Task: estimate the r2SCAN meta-GGA result for a-SiMgOxNy (Si:Mg = 88:12, O:N = 68:32) (remark: a learned potential made the glass).
Answer: calculated gap with tail states 3.413 eV

Q: What does HSE06 hybrid DFT give for a-SiAlOxNy (Si:Al = 87:13, O:N = 67:33) (remark: a learned potential made the glass)?
A: The calculated gap with tail states is 4.636 eV.

Q: What does HSE06 hybrid DFT give for a-Y₀.₃₂Si₀.₂₈Mg₀.₂₇Al₀.₁₃O₁.₅₀₅ (remark: a learned potential made the glass)?
A: The calculated gap with tail states is 5.522 eV.

Task: estimate the r2SCAN meta-GGA result for a-SiAlOxNy (Si:Al = 66:34, O:N = 68:32) (remark: a learned potential made the glass).
Answer: calculated gap with tail states 3.699 eV

Q: What does r2SCAN meta-GGA give for a-SiAlTaScOxNy (Si:Al:Ta:Sc = 49:28:13:10, O:N = 94:6) (remark: a learned potential made the glass)?
A: The calculated gap with tail states is 3.675 eV.

Q: What does HSE06 hybrid DFT give for a-Si₀.₄₃Ta₀.₃₉Mg₀.₁₈O₂.₀₁₅ (remark: a learned potential made the glass)?
A: The calculated gap with tail states is 4.943 eV.

Q: What does HSE06 hybrid DFT give for a-Al₀.₆₅Si₀.₂₃La₀.₁₂O₁.₆₁₅ (remark: a learned potential made the glass)?
A: The calculated gap with tail states is 5.313 eV.

Q: What does HSE06 hybrid DFT give for amorphous Si90La10 oxide (remark: a learned potential made the glass)?
A: The calculated gap with tail states is 5.941 eV.

Q: What does r2SCAN meta-GGA give for a-Al₀.₄₂La₀.₄Si₀.₁₈O₁.₅₉ (remark: a learned potential made the glass)?
A: The calculated gap with tail states is 4.242 eV.

Q: What does HSE06 hybrid DFT give for a-SiTiOxNy (Si:Ti = 94:6, O:N = 88:12) (remark: a learned potential made the glass)?
A: The calculated gap with tail states is 3.620 eV.

Q: What does HSE06 hybrid DFT give for amorphous Si60Y40 oxide (remark: a learned potential made the glass)?
A: The calculated gap with tail states is 5.788 eV.

Task: estimate the HSE06 hybrid DFT result for amorphous Si69Al24Sc7 oxynitride with 33% N (remark: a learned potential made the glass).
Answer: calculated gap with tail states 4.290 eV